Simulation summary

ωB97M-V//ωB97X-D3(BJ) gives the gas-phase dissociation Ta(NtBu)H3⁻ → Ta(NtBu)H2⁻ + H (remark: not checked against measurements; a ground state's spin is unsure) a dissociation energy at 0 K of 3.35 eV.